Computed values

* ordered CdS0.6Se0.4 (space group #160), at 8 GPa: DFT-PBEsol volume 23 Å³ per atom